C2H9N4O4PS [P-1, triclinic]
functional: r2SCAN+rVV10 shifted to the HSE06 gap
refractive index at 589 nm (at 39° from a): 1.52
refractive index at 589 nm (at 31° from b): 1.76
refractive index at 589 nm (at 49° from c): 1.81

Rb4CdPu3S8 (rubidium cadmium plutonium sulfide) [R-3m, rhombohedral]
functional: r2SCAN+rVV10
site moments (Pu): 4.51 μB

K2CdNp3O12 (potassium cadmium neptunium oxide) [C2/m, monoclinic]
functional: r2SCAN
net moment: 0.00 μB per atom

YVMnSi2 [I-4m2]
functional: r2SCAN
unscreened plasma energy of free electrons: 2.26 eV
least unscreened plasma energy over polarisations: 2.20 eV
lowest plasmon: 16.90 eV
sunlight absorbed by an opaque piece: 50 %
daylight through a 10 nm film: 22 %
width of hyperbolic range: 0.00 eV

intermetallic RhPd2Sn2 [Cmc2_1, orthorhombic]
functional: r2SCAN
permittivity at 633 nm (ε1): -0.20
permittivity at 633 nm (ε2): 20

YMnIrSi2 (yttrium manganese iridium silicide) [I-4m2, tetragonal]
functional: r2SCAN
states at Fermi level with spin-orbit coupling: 0.31 per eV per atom
cohesive energy with spin-orbit coupling: 5.55 eV/atom

NaCaBiCl6 (sodium calcium bismuth chloride) [P-31c, trigonal]
functional: r2SCAN+rVV10 shifted to the HSE06 gap
onset of direct absorption at 1 per μm: 5.14 eV
theoretical onset above band gap: 0.04 eV
onset of direct absorption at 10 per μm: 5.19 eV
direct absorption at 589 nm: 0.00 per μm
efficiency of an ideal solar cell 0.5 μm thick by direct absorption: 0.0 %

gadolinium niobate [P2/c, monoclinic]
functional: r2SCAN
largest spin moment within a sphere: 6.88 μB

Fe3 O24 P6 Ti1 V2 [P1, triclinic]
functional: r2SCAN+U
mean Bader charge (Fe): 2.05 e
mean Bader charge (Ti): 2.47 e
mean Bader charge (V): 1.87 e
mean Bader charge (P): 3.91 e
mean Bader charge (O): -1.49 e

C11H12ClNO4 [P-1]
functional: r2SCAN+rVV10
nearest neighbours (H–Cl): 1.99 Å

Ca2OsO6 (calcium osmium oxide) [P4_2/mnm, tetragonal]
functional: r2SCAN
cohesive energy with spin-orbit coupling: 5.28 eV/atom

Sc3IrGa2 [P4/mmm]
functional: r2SCAN
energy of formation: -0.81 eV per atom